Simulation summary

compound  symmetry  theory  electron band mass [m_0]
Ca2MgTeO6  C2/m, monoclinic  DFT (LDA)  0.52